Simulation summary

Rb2SrCdBi2 (space group P-4m2)
functional: PBEsol
enthalpy of formation: -0.53 eV per atom

PbZnTe2 (space group Amm2)
functional: r2SCAN+rVV10
enthalpy of formation: -0.24 eV per atom

Pd4Ag5 (space group C2/m, #12)
functional: PBEsol
enthalpy of formation: -0.04 eV per atom

Ti5In3 (space group Cmmm, #65)
functional: r2SCAN
remark: doubtful: it includes the strain energy of another functional's geometry
enthalpy of formation: -0.17 eV per atom

Pb4ZnSe2Te3 (space group I4mm)
functional: HSE06
enthalpy of formation: -0.43 eV per atom

Ru2Co3Ga (space group Cmmm)
functional: PBEsol
enthalpy of formation: 0.06 eV per atom

C14H4Br6N4 (space group P-1, #2)
functional: rVV10
enthalpy of formation: 0.00 eV per atom

AgNiAl2 (space group Pmma, #51)
functional: r2SCAN
enthalpy of formation: -0.33 eV per atom

C14H14Br2N2OZn (space group P-1, #2)
functional: r2SCAN+D3(BJ)-ATM
enthalpy of formation: -0.23 eV per atom

Fe3Al4 (space group I4/mmm, #139)
functional: r2SCAN
enthalpy of formation: -0.18 eV per atom

Al5As3Se3 (space group Pmm2, #25)
functional: LDA
remark: doubtful: it includes the strain energy of another functional's geometry
enthalpy of formation: -0.65 eV per atom

La2Au3Al4Ge (space group P-4m2, #115)
functional: mBEEF
remark: doubtful: it includes the strain energy of another functional's geometry
enthalpy of formation: -0.89 eV per atom

ZrVGe (space group I4/mmm, #139)
functional: PBEsol
enthalpy of formation: -0.73 eV per atom

In4AlN3P2 (space group Cm, #8)
functional: HSE06
enthalpy of formation: -0.16 eV per atom

WTaSi4C6 (space group P3m1, #156)
functional: r2SCAN
enthalpy of formation: -0.01 eV per atom

CaPtSi3 (space group Cmmm)
functional: HSE06
enthalpy of formation: -0.63 eV per atom

Mg5Y (space group P6/mmm, #191)
functional: MACE-MPA-0 (machine-learned potential)
enthalpy of formation: 0.02 eV per atom

Mg2CoCuN2 (space group Pmmm, #47)
functional: vdW-DF2
remark: doubtful: it includes the strain energy of another functional's geometry
enthalpy of formation: -0.35 eV per atom

Sn4TiSe8Te2 (space group P3m1, #156)
functional: vdW-DF-C09
remark: doubtful: it includes the strain energy of another functional's geometry
enthalpy of formation: -0.45 eV per atom

PbSrPBr (space group R3m, #160)
functional: RPA@r2SCAN
enthalpy of formation: -1.29 eV per atom

Ga5NPAs3 (space group P1), P1 order with 40% unlike pairs
functional: OFR2
remark: doubtful: it includes the strain energy of another functional's geometry
enthalpy of formation: -0.34 eV per atom

ZrTiTa2V4Ge4 (space group Pmm2, #25)
functional: SOGGA
remark: doubtful: it includes the strain energy of another functional's geometry
enthalpy of formation: -0.59 eV per atom

Cu2Ag6In (space group Immm)
functional: SevenNet-l3i5 (machine-learned potential)
enthalpy of formation: 0.04 eV per atom

LaOs2Cd2C (space group P4/mmm)
functional: r2SCAN
enthalpy of formation: 0.08 eV per atom

LiHg2TlTe4 (space group I-42m)
functional: PBEsol
enthalpy of formation: -0.27 eV per atom

B6As5Sb (space group Pm, #6)
functional: HSE06
enthalpy of formation: -0.02 eV per atom

TlGaAl3O8 (space group Cm, #8)
functional: LAK
remark: doubtful: it includes the strain energy of another functional's geometry
enthalpy of formation: -2.35 eV per atom

PbPdBN (space group P4/nmm)
functional: PET-OMat-S (machine-learned potential)
enthalpy of formation: -0.08 eV per atom

Heusler NbRu2Al
functional: BLYP
enthalpy of formation: -0.66 eV per atom

In7P2As3Sb2 (space group R3m, #160)
functional: PET-MAD-S 1.6+D3(BJ) (machine-learned potential)
enthalpy of formation: -0.29 eV per atom

AgLaPt2Al2 (space group P-3m1)
functional: r2SCAN
enthalpy of formation: -0.96 eV per atom

InGaSe2 (space group Imma)
functional: PET-OMat-S (machine-learned potential)
enthalpy of formation: -0.40 eV per atom